Simulation summary

crystal	space group	case	method	result
Sc<sub>2</sub>Ag<sub>2</sub>Cu<sub>2</sub>MgIn	No. 115	-	r²SCAN+SOC	formation energy from the elements -0.27 eV per atom
MnFeCo2Pt4	Pmm2	-	SevenNet-0 (machine-learned potential)	lowest zone-centre optic mode frequency (negative when imaginary) 49.58 1/cm
Hf3CN2	C2/m	C2/m order with 44% unlike pairs	DFT-r2SCAN	formation energy from the elements -1.78 eV per atom
ordered ZrPdCuGa<sub>0.5</sub>Al<sub>0.25</sub>In<sub>0.25</sub>	No. 121	-	SOGGA11	volume 16.8 A^3/atom
GdSb<sub>2</sub>O<sub>4</sub>Cl	No. 123	-	MACE-MPA-0 (machine-learned potential)	VRH shear modulus G 35.01 GPa; Hill-averaged Young's modulus 91.68 GPa; elastic tensor component C<sub>11</sub> 180.2 GPa; elastic tensor component C<sub>12</sub> 93.00 GPa; elastic tensor component C<sub>13</sub> 35.03 GPa; elastic tensor component C<sub>33</sub> 96.22 GPa
Sn<sub>3</sub>STe<sub>2</sub>	No. 8	-	r²SCAN+rVV10	formation energy from the elements -0.34 eV per atom
BaSrAgSb	F-43m	-	DFT-HSE06	crystal density 5.541 g/cc; mean nearest-neighbour distance 3.537 Å; lattice parameter a 8.168 Å; average distance from the Sb site to its 8 nearest neighbors 3.537 Å
Sc<sub>4</sub>GaC<sub>2</sub>Bi	No. 187	-	DFT-r2SCAN	formation energy from the elements -0.76 eV per atom
Ba<sub>2</sub>SrY<sub>3</sub>Ag<sub>3</sub>Al<sub>3</sub>	No. 44	on the lattice of Ba2SrY3Ag3In3	DFT-r2SCAN	DOS near E<sub>F</sub> (about ±0.4 eV) 0.687 states/eV per atom
HgCoC<sub>4</sub>N<sub>4</sub>Se<sub>4</sub>	No. 82	+1.6% biaxial strain in the (001) plane	HISS	magnetic moment per atom 0.21 μB per atom
PbB2ZrO6	R-3	at 12 GPa	DFT (LDA)	volume 10.9 A^3/atom
SnClI<sub>3</sub>	No. 186	-	B1WC	calculated min. direct gap 2.733 eV